Calculations on an In-on-Sn substitution (In<sub>Sn</sub>) (site 1 of 3) in ordered Si<sub>0.5</sub>Ge<sub>0.125</sub>Sn<sub>0.375</sub> (P3m1, No. 156) (16.7% In-doped) with r2SCAN meta-GGA yield an a-axis lattice constant of 4.146 angstrom, a c-axis lattice parameter of 13.80 angstrom, a mean dopant-site bond length (CN = 4) of 2.607 angstrom and a ΔV<sub>atom</sub>/V<sub>atom</sub> of -0.020 %.
With r2SCAN+D3(BJ)-ATM, we obtain for an As-on-Te substitution (As<sub>Te</sub>) in LaYO<sub>2</sub>Te (I4mm, No. 107) (1 in every 5 substituted) a net spin magnetisation per cell of 1 Bohr magnetons and a max. atomic spin moment m<sub>s</sub> of 0.426 Bohr magnetons.
With r2SCAN meta-GGA, we obtain for ordered CdS<sub>0.5</sub>Te<sub>0.5</sub> (Pmc2<sub>1</sub>, No. 26) a mean atomic volume of 30 Å^3/atom.
With r2SCAN meta-GGA, we obtain for Ba<sub>2</sub>SrLu<sub>2</sub>O<sub>5</sub>Te (I4/mmm, No. 139) (remark: doubtful) a direction-averaged hole mass m<sub>h</sub> (harmonic mean) of 0.706 m_0.
Calculations on the (001) face of ordered Ga<sub>0.5</sub>Al<sub>0.5</sub>Cl<sub>2</sub> (P2<sub>1</sub>/c, No. 14) (4.7 Å thick film) with vdW-DF3-opt2 yield a conduction band minimum below the vacuum level of 2.8 eV.
With GGA-PBEsol, we obtain for NaLiZnTe<sub>2</sub> (P3m1, No. 156) a θ<sub>D</sub>^el of 201.1 K.
With GGA-PBEsol, we obtain for Mo substituting for Cr (6-fold site) in Cr3GaC2 (P63/mmc) (1 in 24) a mean density of states in a window of roughly ±0.4 eV centred on E<sub>F</sub> of 0.956 states/eV per atom, a spin polarisation near the Fermi level of 7.04 %, a net spin magnetisation per cell of 11.88 Bohr magnetons and a max. atomic spin moment m<sub>s</sub> of 0.752 Bohr magnetons.
With HSE06 hybrid DFT, we obtain for the (110) face of Ti<sub>3</sub>Nb<sub>2</sub>Ru<sub>5</sub> (P2/m, No. 10) (8.4 Å thick film) a work function Φ of 3.6 eV.